SrGeH6 (R-3m) by DFT (PBEsol) => bulk modulus B 44 GPa
B$_{3}$GaN$_{2}$P$_{2}$, 2D form, -1% in-plane uniaxial strain perpendicular to the shortest lattice vector by GW (G₀W₀@r2SCAN) => computed direct band gap 3.827 eV
AgCsF$_{6}$Pt (P312) by DFT (PBEsol) => ΔE$_{f}$ -1.69 eV per atom
Al$_{3}$Co$_{2}$Ru (P4/mmm) by DFT (r2SCAN) => electronic density of states near the Fermi level (within about 0.2 eV) 0.335 states/eV per atom
Sc2Ni3Cu3 (R32) by DFT (PBEsol) => ΔE$_{f}$ -0.29 eV per atom
Ba$_{6}$GeO$_{2}$Si (I$\bar{4}$2m), +3% uniaxial deformation along [110], cell otherwise fixed by mBEEF => elastic strain energy 4.382 meV per atom, uniaxial stress σ (positive in tension) 1.687 GPa
Hg$_{3}$Rb$_{2}$S$_{8}$Ti$_{2}$ (P$\bar{1}$) by PET-MAD-S 1.6 (machine-learned potential) => frequency of the lowest Γ-point optical mode (negative values denote imaginary frequencies) 22.91 cm⁻¹
STeZn$_{2}$ (I$\bar{4}$2d) by hybrid DFT (HSE06) => computed E$_{gap}$ 2.50 eV; vs experiment: ZnS0.5Te0.5 (alloy): band gap 2.36 eV
Pt10GaPb (Pmmm) by PET-MAD-S 1.6 (machine-learned potential) => G$_{VRH}$ 43.81 GPa, isotropic Young's modulus in the Voigt–Reuss–Hill (VRH) scheme 122.1 GPa, ν$_{VRH}$ 0.394, longitudinal wave speed c$_{L}$ in a polycrystal 3.589 km/s, transverse wave speed c$_{T}$ in a polycrystalline solid 1.502 km/s, θ$_{D}$ from elastic constants 201.3 K
VRu2Ga (Fm-3m) by DFT (r2SCAN) => computed E$_{gap}$ 0.00 eV
zinc-blende MnTe, +0.75% isotropic strain within the (111) plane by MS-PBEl => magnetization M 2.50 μB/atom
IrO$_{4}$Ti (Pmmm) by optB88-vdW => electronic density of states near the Fermi level (within about 0.4 eV) 0.319 states/eV per atom